Calculated properties

W7Mo (space group Im-3m), neutral W-on-Mo antisite defect, 32-atom simulation cell / DFT (PBEsol) / average DOS within approximately ±0.4 eV of the Fermi level: 0.490 states/eV per atom
Sn5Si4Ge (space group Cm) / r2SCAN meta-GGA / average DOS within approximately ±0.4 eV of the Fermi level: 0.067 states/eV per atom / formation energy referenced to the Cm phases of SnGe and SnSi: 7.174 meV/atom
Zr3NiSi3 (space group C2/m) / LDA (VWN) / average DOS within approximately ±0.4 eV of the Fermi level: 0.502 states/eV per atom
TaCuGa2 (space group P4/mmm), Mo-for-Ta substitution, 1 of 8 replaced / HSE06 hybrid DFT / average DOS within approximately ±0.4 eV of the Fermi level: 0.189 states/eV per atom